{"compound": "In solute atom at the [0001]-tilt Σ7 (21-30) symmetric GB in hexagonal close-packed Ru", "system": "one solute atom per 0.61 nm²", "method": "r2SCAN meta-GGA", "remark": "this method missed its lab check", "energy change on moving the solute from a substitutional site in bulk Ru to the most stable segregation site [eV]": -1.81}